Crystal	Symmetry	Functional	Result
C12H12HgI2N2	P-1	r2SCAN+rVV10	field gradient Vzz (Hg) 18.2 ×10²¹ V/m²; field gradient's asymmetry (Hg) 0.27; quadrupole coupling size (Hg) 171 MHz; highest NQR line (Hg) 86.3 MHz
HfAuAl2	P4/mmm	DFT (r2SCAN)	field gradient Vzz (Hf) 3.83 ×10²¹ V/m²; field gradient's asymmetry (Hf) 0.00; quadrupole coupling size (Hf) 312 MHz; highest NQR line (Hf) 66.9 MHz; field gradient Vzz (Au) 20.4 ×10²¹ V/m²; field gradient's asymmetry (Au) 0.00
Ba3MgRuIrO9	P-3m1	DFT (r2SCAN)	field gradient Vzz (Ir) -13.7 ×10²¹ V/m²; field gradient's asymmetry (Ir) 0.28
RhPdAuSn	Pmmm	DFT (r2SCAN)	field gradient Vzz (Au) -17.2 ×10²¹ V/m²; field gradient's asymmetry (Au) 0.34; quadrupole coupling size (Au) 227 MHz; highest NQR line (Au) 116 MHz
C6H6Cl2HgN2O	P-1	r2SCAN+rVV10	field gradient Vzz (Hg) 27.3 ×10²¹ V/m²; field gradient's asymmetry (Hg) 0.53; quadrupole coupling size (Hg) 256 MHz; highest NQR line (Hg) 134 MHz
Ta14NbIr	Cmmm	DFT (r2SCAN)	field gradient Vzz (Ir) -3.35 ×10²¹ V/m²; field gradient's asymmetry (Ir) 0.69
La8Au2Al	Imm2	DFT (r2SCAN)	field gradient Vzz (Au) -6.54 ×10²¹ V/m²; field gradient's asymmetry (Au) 0.81; quadrupole coupling size (Au) 86.5 MHz; highest NQR line (Au) 47.7 MHz
Hf3Ir2In3	P-62m	DFT (r2SCAN)	field gradient Vzz (Hf) 29.4 ×10²¹ V/m²; quadrupole coupling size (Hf) 2397 MHz; highest NQR line (Hf) 509 MHz; field gradient Vzz (Ir) 21.3 ×10²¹ V/m²; field gradient's asymmetry (Ir) 0.00
ZrNiRhPt	Pmmm	DFT (r2SCAN)	field gradient Vzz (Pt) 12.2 ×10²¹ V/m²; field gradient's asymmetry (Pt) 0.85
Pd5AuAs2	Immm	DFT (r2SCAN)	field gradient Vzz (Au) 9.85 ×10²¹ V/m²; field gradient's asymmetry (Au) 0.63; quadrupole coupling size (Au) 130 MHz; highest NQR line (Au) 69.3 MHz
Ag2HgGeTe4	I-42m	r2SCAN+rVV10	field gradient Vzz (Hg) 9.16 ×10²¹ V/m²; field gradient's asymmetry (Hg) 0.00; quadrupole coupling size (Hg) 85.8 MHz; highest NQR line (Hg) 42.9 MHz
RbHgZnCl5	C2/c	r2SCAN+rVV10	field gradient Vzz (Hg) -23.8 ×10²¹ V/m²; field gradient's asymmetry (Hg) 0.29
HgCrNpO6	C2/c	r2SCAN+U	field gradient Vzz (Hg) -45.7 ×10²¹ V/m²; field gradient's asymmetry (Hg) 0.22; quadrupole coupling size (Hg) 428 MHz; highest NQR line (Hg) 216 MHz
Sr3Pt4Ga4	I-43m	DFT (r2SCAN)	field gradient Vzz (Pt) -2.34 ×10²¹ V/m²; field gradient's asymmetry (Pt) 0.00
ErPt2Si	Pnma	DFT (r2SCAN)	field gradient Vzz (Pt) -16.7 ×10²¹ V/m²; field gradient's asymmetry (Pt) 0.40; field gradient's asymmetry (Si) 0.24
Y2IrPdIn4	Amm2	DFT (r2SCAN)	field gradient Vzz (Ir) 8.58 ×10²¹ V/m²; field gradient's asymmetry (Ir) 0.97; quadrupole coupling size (Ir) 169 MHz; highest NQR line (Ir) 97.1 MHz; field gradient Vzz (Pd) 2.26 ×10²¹ V/m²
Pd2CuAu	R-3m	DFT (r2SCAN)	field gradient Vzz (Au) 2.81 ×10²¹ V/m²; field gradient's asymmetry (Au) 0.00; quadrupole coupling size (Au) 37.1 MHz; highest NQR line (Au) 18.6 MHz
YIrPtSi2	P4/nmm	DFT (r2SCAN)	field gradient Vzz (Ir) 2.31 ×10²¹ V/m²; field gradient's asymmetry (Ir) 0.00; quadrupole coupling size (Ir) 45.5 MHz; highest NQR line (Ir) 22.7 MHz
Mn2Pt6B	Fm-3m	DFT (r2SCAN)	field gradient Vzz (Pt) -5.70 ×10²¹ V/m²; field gradient's asymmetry (Pt) 0.00
RhPt4Cu4	I4/mmm	DFT (r2SCAN)	field gradient Vzz (Rh) -1.13 ×10²¹ V/m²; field gradient Vzz (Pt) 5.22 ×10²¹ V/m²; field gradient's asymmetry (Pt) 0.55
Hf8MoPt2	C2/m	DFT (r2SCAN)	field gradient Vzz (Pt) 15.9 ×10²¹ V/m²; field gradient's asymmetry (Pt) 0.14
Ti3VIr2	Pmmm	DFT (r2SCAN)	field gradient Vzz (Ir) -15.8 ×10²¹ V/m²; field gradient's asymmetry (Ir) 0.87
Fe3Ni3Pt2	Pmmm	DFT (r2SCAN)	field gradient Vzz (Pt) -0.97 ×10²¹ V/m²; field gradient's asymmetry (Pt) 0.37
Y2Ag3Au2	Cmmm	DFT (r2SCAN)	field gradient Vzz (Au) 32.1 ×10²¹ V/m²; field gradient's asymmetry (Au) 0.96; quadrupole coupling size (Au) 424 MHz; highest NQR line (Au) 242 MHz